Calculated properties

| Crystal | Case | Theory | d(Cl–Si) for the bond to the surface before the kick [Å] | q(Cl) of the kicked atom (Bader partitioning, before recoil) [e] |
|---|---|---|---|---|
| Si0.5Ge0.5(100)-(2×1), with one H on each dimer atom, then modified (added HCl: 4.9 per nm²) | recoil ejection of Cl from the surface, kick along the outward normal to the Cl atom, which has 1 Cl-Si bond to the surface and is outermost, 1.22 nm² cell at 0 K | DFT-r2SCAN | 2.04 | -0.73 |